Simulation summary

compound & symmetry & theory & σ_abs/V for a small spherical nanoparticle in water at λ = 400–700 nm [μm²/μm³] & σ_abs/V for a small spherical nanoparticle in water at λ = 700–1350 nm [μm²/μm³] \\
\hline
ScMg3In & R3m, no. 160 & r2SCAN meta-GGA & 15 & 4.3 \\